{"formula": "Ni2CuAl2", "sg": "R3m", "case": "(11-20) surface, 8.0 Å film", "xc": "r2SCAN", "calculated band gap Eg [eV]": 0.0}
{"formula": "CeNi2Al3", "sg": "P6/mmm", "case": "substitutional Lu impurity at the Ce site, 1/6 substitution", "xc": "r2SCAN", "unit-cell parameter a [Å]": 5.242, "c-axis lattice parameter [Å]": 4.004, "average nearest-neighbor distance at the 18-coordinate dopant site [Å]": 3.186, "ΔV_atom/V_atom [%]": -0.742}
{"formula": "CaSn2Bi2", "sg": "Cmcm", "case": "(001) surface, 4.6 Å thick layer", "xc": "HSE06", "calculated band gap Eg [eV]": 0.0}
{"formula": "Fe5GaAl2", "sg": "I4/mmm", "xc": "optB88-vdW", "near-Fermi-level density of states (DOS, window half-width ≈ 0.4 eV) [states/eV per atom]": 1.023, "spin polarization P close to the Fermi level [%]": -26.91, "largest local magnetic moment (spin contribution) [μB]": 2.125}
{"formula": "Hf2Ta3VC6", "sg": "P3m1", "case": "neutral Ta vacancy (site 2 of 3), 48-atom cell, from the pure elements", "xc": "LDA", "remark": "doubtful: it includes the strain energy of another functional's geometry", "energy of formation [eV]": 6.1}
{"formula": "MnRh2Ga", "sg": "P4/mmm", "xc": "r2SCAN", "near-Fermi-level density of states (DOS, window half-width ≈ 0.4 eV) [states/eV per atom]": 0.473, "spin polarization P close to the Fermi level [%]": 43.78, "largest local magnetic moment (spin contribution) [μB]": 3.937}
{"formula": "half-Heusler TiIrAs", "xc": "r2SCAN", "calculated largest eigenvalue gap in the neighborhood of the Fermi level [eV]": 1.130, "calculated highest occupied to lowest unoccupied eigenvalue gap [eV]": 1.130}
{"formula": "Zr3SiO8", "sg": "I-42m", "case": "N substituting for O (4-fold site), 1 in 32", "xc": "r2SCAN", "energy of substitution [eV]": 5.3}